DFT results

* 4H-SiC, substitutional Co impurity at the Si site, 4H, Si(h) site, q = +1: hybrid DFT (HSE06) (remark: from a small supercell, whose images affect the defect strongly) d(Co–C) for the 4 closest C atoms 1.87 angstrom, Co–C stretching force constant for the 4 nearest C neighbors 9.2 eV/Å²
* the reaction OH* → H* + O* on Ni/Si-terminated NiSi(111): rev-vdW-DF2 O–H distance in the transition state, breaking bond 1.27 angstrom, TS imaginary mode frequency with a frozen slab (absolute value) 1314 1/cm, net adsorbate charge at the transition state from Bader analysis -1.25 e, E_ZPE(TS) − E_ZPE(IS) -0.16 eV
* mono-Cl-terminated Si(100)-(2×1) (one Cl bonded to each dimer atom), etch step (*Si)2(*SiCl)SiCl → the surface without it + SiCl2(g) (SiCl2 leaving, with its neighbour's Cl), A = 1.18 nm² per surface cell: r²SCAN+rVV10 (remark: this method missed its lab check on desorption; for the first to leave a perfect terrace; other bonds change too) reaction energy including product desorption 5.61 eV, desorption energy of the volatile product 0.60 eV
* amorphous SiO2 with 4.1 OH per nm², (cyclopentadienyl)tris(dimethylamido)hafnium adsorbed on a full inhibitor layer of trimethoxy(propyl)silane (bound by Si(nPr)(OMe)3 + H* → SiC5H13O2* + CH4O; 2.8 per nm²), less one molecule per cell,, 1.45 nm² cell: optB88-vdW//r²SCAN+rVV10 (remark: not checked against measurements; one patch of a glass that a learned potential made; the adsorbed precursor has a lower state, perhaps behind a barrier; the slab has a lower form) adsorption energy of the intact molecule, negative when bound -1.28 eV
* ZrGe2 (space group Cmcm), axes c < a < b: r²SCAN + Boltzmann transport with electron-phonon scattering (remark: this method missed its lab check) phonon-limited electrical resistivity along a at 295 K 20.2 μΩ·cm, b-axis phonon-limited resistivity at 295 K 73.6 μΩ·cm, c-axis phonon-limited resistivity at 295 K 19.6 μΩ·cm, phonon-limited resistivity 3/Tr(σ) at 295 K 26.3 μΩ·cm, electron mean free path at 295 K, ρλ/ρph 9.13 nm
* asymmetric 48° grain boundary in hexagonal close-packed ruthenium with boundary planes (-1 1 0 2)/(-1 1 0 0): DFT (r2SCAN) excess volume per unit area 0.17 angstrom, minimum Ru–Ru separation 2.44 angstrom
* wurtzite AlN (space group No. 186), substitutional As impurity at the N site, charge +2, spin 1, about Cs symmetry, nucleus: Al with 3 N at 1.83 to 1.85 Å and 1 As at 2.37 Å, 2.37 Å from the atom with the most spin, mean of 2 alike: r²SCAN on HSE06 geometries (remark: the isotropic part lacks core polarization) ²⁷Al isotropic hyperfine coupling constant -6.59 MHz, b(²⁷Al) = (A∥ − A_iso)/2 4.73 MHz
* Bi on W's site in amorphous W2N, mean over sites: PBEsol on r²SCAN geometries (remark: not checked against measurements; a learned potential made the glass; some hops end in hardly any well; only 1 site gave a value; sites were chosen for an easy hop of the host's atom) Em into a neighbouring V_W 1.87 eV, activation energy of the vacancy hop relative to that of W itself (difference in barriers minus vacancy binding) -1.83 eV
* hydroxylated monoclinic HfO2(-111) surface (2.3 terminal OH/nm², 2.3 bridging OH/nm²), surface Hf atom (bonded to 6 O, and to N of the adsorbate; 1.5 Å below the adsorbate-free surface's top heavy atom) beside the adsorbed product of the step O-Hf(NEt2)3* + H2O → O-Hf(NEt2)2(OH)* + HNEt2 (earlier: Hf(NEt2)4 binds at O-H and loses NEt2 as HNEt2), adsorbed at a surface density of 0.76 × 10¹⁴ per cm²: r²SCAN ΔSCF on r²SCAN+rVV10 geometries (remark: its lab check passed, but had no case like this; the product may have lower forms; less sure for a transition metal in a compound) EB(Hf 4f7/2) − EB(substrate Hf 4f7/2) 0.10 eV, initial-state Hf 4f7/2 chemical shift referenced to the substrate signal 0.10 eV, final-state (screening) contribution to the Hf 4f7/2 binding energy shift from the substrate line 0.00 eV
* Si–Si backbond rupture by HF in an aqueous medium at a Si(100) site modeled as SiH2-Si on an edge of a Si10 cage with H termination, reactants plus 3 explicit H2O, etchant conc. 1 M, direct non-adduct route: B3LYP-D4/C-PCM (remark: this method missed its lab check) free energy difference at 25 °C between the two points that fix the ωB97M-V barrier (upper minus lower) 131.4 kJ/mol
* InGaZnO4 (amorphous, quench rate = 3 K/ps), In atom (bonded to 5 O; 3.86 Å from the defect) at interstitial H (charge +1; as a hydroxyl; nearest metals Zn at 2.4 Å, Zn at 2.5 Å, In at 2.6 Å, In at 2.8 Å and Ga at 3.3 Å): HSE06 on r²SCAN geometries (remark: such values missed their lab check, which had only other elements; a learned potential made the glass) ¹¹⁵In NQCC (C_Q) -326 MHz
* amorphous Al2O3 film surface with an areal OH density of 7.2/nm², reaction Hf(MeCp)2Me(OMe) → Hf(MeCp)2(OMe)* + Me* (Hf(MeCp)2Me(OMe) = methoxo(methyl)bis(methylcyclopentadienyl)hafnium), slab cell with a surface area of 2.22 nm²: optB88-vdW//r²SCAN+rVV10 (remark: r2SCAN+rVV10 missed its lab check on barriers; one patch of a glass that a learned potential made; the slab has a lower form) ETS − E(separated reactants) -0.34 eV
* wurtzite GaN (space group P63mc), P on N's site next to interstitial H, in its lowest form at each charge: hybrid DFT (HSE06) (remark: not checked against measurements) relaxation volume of the defect with charge -1, electron chemical potential at the VBM 18.3 Å³, defect relaxation volume in charge state -1 at EF = E_CBM 12.2 Å³, ∂E^f/∂ε_biax, (001) plane, tensile ε > 0, q = -1, EF = VBM -285 meV/%, rate of change of the formation energy with uniaxial-stress tensile strain along [100], q = -1, Fermi energy at the valence band edge, lowest value over orientations -99 meV/%, maximum strain derivative of the defect formation energy over orientations, uniaxial tension along [100], charge state -1, Fermi level at the VBM -96 meV/%
* the reaction CHCHCHCH(CH)O* → CHCHCHCH(C)O* + H* on Mo(111): r²SCAN+rVV10//rev-vdW-DF2 (remark: the same calculation in rev-vdW-DF2 missed its lab check) activation energy from the adsorbed reactant 0.23 eV
* cubic In2O3, H_{i} migration, path: the lowest for long-range travel, charge +1: DFT (r2SCAN) (remark: not checked against measurements) migration barrier at a hydrostatic volumetric strain of -1.5% 0.830 eV, migration barrier at a hydrostatic volumetric strain of +1.5% 0.784 eV, activation energy for migration in the most favorable orientation, (001) biaxial strain of -2% 0.795 eV, activation energy for migration in the most favorable orientation, (001) biaxial strain of +2% 0.722 eV, lowest migration barrier over all orientations with uniaxial stress along [110] giving -1% strain 0.800 eV, lowest migration barrier over all orientations with uniaxial stress along [110] giving +1% strain 0.778 eV
* gas-phase reaction SiMeCl3 + H2O → SiCl3(OH) + CH4: ωB97M(2)//PBE0-D3(BJ) heat of reaction at 298 K (ΔH, negative if exothermic) -89.6 kJ/mol